ZrTa2C3 in I4/mmm, No. 139 was studied in DFT-LDA, where its calculated band gap equals 0.00 eV.

AlGaS2Se in Cmc21, No. 36 (biaxially strained by +1.6% in the (010) plane, cell otherwise fixed) was studied in vdW-DF-cx, where its hole mass (harmonic mean over directions) equals 0.863 m_e.

BaNiO2 in Cmcm, No. 63 (ε_biax = +0.8% in the (100) plane) was studied in AK13 (remark: doubtful), where its hole mass (harmonic mean over directions) equals 1.708 m_e.

Within DFT-LDA, HfVMo2N4 in P3m1, No. 156 (remark: doubtful: the average over energy may be far from the value at the Fermi level itself, and can even change the other way) is found to have a density of states within about 0.2 eV of the Fermi level of 0.458 states/eV per atom.

Within PET-MAD-S 1.6 (machine-learned potential), AlB4N3As2 in R3m, No. 160 is found to have a bulk modulus of 188 GPa.

Within HSE06+BSE, ZnCN2 in P63/mmc, No. 194 is found to have a binding energy of the lowest direct exciton of 0.418 eV and a refractive index at 589 nm with excitons of 2.180.

Within v2-sregTM, Na2LiFeH6 in Fm-3m, No. 225 is found to have a magnetic moment of 0.10 μB per atom.

LiAg2TaSe4 in I-4 was studied in r2SCAN meta-GGA (remark: doubtful), where its electron effective mass equals 0.80 electron masses.

Within HSE06+D3, InSeCl7 in P1 (at 1 GPa) is found to have a lattice constant a of 6.385 Å, a lattice constant b of 8.247 Å, a lattice constant c of 9.842 Å, a density of 2.932 g/cm³, a mean distance to the nearest neighbour of 2.260 Å and a shortest distance from In to its first shell of neighbours of 2.315 Å.

Within DFT (PBEsol), FeRuPt4Ni4 in P4mm, No. 99 is found to have a magnetic moment of 0.61 μB per atom.

Mo2TaNbAs6 in Cm, No. 8 (at a pressure of 6 GPa) was studied in HISS, where its calculated band gap equals 0.00 eV.

Within r2SCAN meta-GGA, TiRuIr2 in P4/mmm is found to have a density of 15.53 g/cm³, a mean distance to the nearest neighbour of 2.720 Å, a lattice constant a of 3.854 Å, a lattice constant c of 3.838 Å and a mean distance from the Ti site to its 12 nearest neighbours of 2.722 Å.